Simulation summary

a-InGaZnO4 (cooling rate 270 K/ps), Ga atom (with a share of the trapped electrons; neighbours O at 1.89, 1.92, 2.09 and 2.28 Å; nearest metal In at 3.01 Å; 1.72 Å from the defect) at an O vacancy (charge 0; the missing O was bonded to 2 In and 1 Ga; nearest metals Ga at 1.7 Å, In at 2.0 Å, In at 2.5 Å, Zn at 2.9 Å and In at 3.0 Å) by r2SCAN ΔSCF (remark: not checked against measurements; a learned potential made the glass) → core-level Ga 2p binding-energy shift (relative to its element's mean in the defect-free film) -0.18 eV
β-Ga2O3 (C2/m), vacancy of Ga next to a vacancy of O, charge -1, on the Ga site with 4 O at 1.84 to 1.87 Å, the Ga site with 4 O at 1.84 to 1.87 Å, the O site with 3 Ga at 1.84 to 1.94 Å and the Ga site with 4 O at 1.84 to 1.87 Å, atom: Ga with 6 O at 1.93 to 2.03 Å, part of the defect by HSE06 ΔSCF on r2SCAN geometries (remark: such values missed their lab check, which had only other elements) → core-level Ga 2p binding-energy shift (relative to the mean over Ga's sites in the perfect crystal) -0.62 eV
wurtzite GaN, arsenic–fluorine complex (As_N–F_N), charge +2, atom: Ga with 2 N at 1.87 Å, 1 As at 2.23 Å and 1 F at 2.28 Å, 2.2 Å from the defect by PBEsol ΔSCF on r2SCAN geometries (remark: such values missed their lab check, which had only other elements) → core-level Ga 2p binding-energy shift (relative to the perfect crystal) 1.34 eV